Simulation summary

compound; symmetry; system; functional; remark; result
Cu10Te4S13; Cm; H_i; r²SCAN with HSE06 band edges; -; "number of unpaired spins in charge state +1 0.00; number of unpaired spins in charge state 0 1; number of unpaired spins in charge state -1 0.00"
K4Na2Si6O15; C2/c; K_i; r²SCAN with HSE06 band edges; further charges may be stable; "number of unpaired spins in charge state +1 0.00; number of unpaired spins in charge state 0 1"
Na2Ge3P3; C2/m; V_P, 4i site at (0.25, 0, 0.8); r²SCAN with HSE06 band edges; -; "number of unpaired spins in charge state +1 0.00; number of unpaired spins in charge state 0 1; number of unpaired spins in charge state -1 0.00"
chalcopyrite ZnSnN2; -; Ni_Sn; r²SCAN with HSE06 band edges; -; "number of unpaired spins in charge state +2 0.00; number of unpaired spins in charge state +1 1; number of unpaired spins in charge state 0 2; number of unpaired spins in charge state -1 3"
ordered AgAlSe0.5S1.5; C2; Se_Al; r²SCAN with HSE06 band edges; -; "number of unpaired spins in charge state +1 0.00; number of unpaired spins in charge state 0 1; number of unpaired spins in charge state -1 0.00; number of unpaired spins in charge state -2 1; number of unpaired spins in charge state -3 0.00"
Cs2Ac2ZrSe6; C2/m; Nb_Zr; r²SCAN+rVV10 with HSE06 band edges; -; "number of unpaired spins in charge state +1 0.00; number of unpaired spins in charge state 0 1; number of unpaired spins in charge state -1 2; number of unpaired spins in charge state -2 3"
MgAl2Se4; R-3m; Al on Se's site, site 6c at 0 0 0.12; r²SCAN+rVV10 with HSE06 band edges; further charges may be stable; "number of unpaired spins in charge state +3 0.00; number of unpaired spins in charge state +2 1; number of unpaired spins in charge state +1 0.00; number of unpaired spins in charge state -1 0.00"
M-type HoTaO4; -; N_O, 8f (0.24, 0.47, 0.21); r²SCAN with HSE06 band edges; -; "number of unpaired spins in charge state +3 0.00; number of unpaired spins in charge state +2 1; number of unpaired spins in charge state +1 0.00; number of unpaired spins in charge state 0 1; number of unpaired spins in charge state -1 0.00"
RuPSe; P21/c; N_Se; r²SCAN with HSE06 band edges; -; "number of unpaired spins in charge state 0 1; number of unpaired spins in charge state -1 0.00"
B-Ta2O5; -; Y_Ta; r²SCAN with HSE06 band edges; further charges may be stable; "number of unpaired spins in charge state 0 0.00; number of unpaired spins in charge state -1 1; number of unpaired spins in charge state -2 0.00"
SrSbS2F; P-1; V_S, 2i site at (0.22, 0.96, 0.19); r²SCAN+rVV10 with HSE06 band edges; further charges may be stable; "number of unpaired spins in charge state +2 0.00; number of unpaired spins in charge state +1 1; number of unpaired spins in charge state 0 0.00"
SrSc2F8; C2/m; Sr_i; r²SCAN with HSE06 band edges; further charges may be stable; "number of unpaired spins in charge state +2 0.00; number of unpaired spins in charge state +1 1"
SrCaSn; Pnma; Mn on Ca's site; r²SCAN with HSE06 band edges; -; number of unpaired spins in charge state 0 5
BaZnPF; P4/nmm; C on P's site; r²SCAN with HSE06 band edges; further charges may be stable; "number of unpaired spins in charge state 0 1; number of unpaired spins in charge state -1 0.00"
Sr3TeS2; Immm; La_Sr, 4i site at (0, 0, 0.32); r²SCAN+rVV10 with HSE06 band edges; -; "number of unpaired spins in charge state +1 0.00; number of unpaired spins in charge state 0 1"
SrY2O4; Fd-3m; O vacancy; r²SCAN with HSE06 band edges; further charges may be stable; "number of unpaired spins in charge state +2 0.00; number of unpaired spins in charge state +1 1; number of unpaired spins in charge state 0 0.00"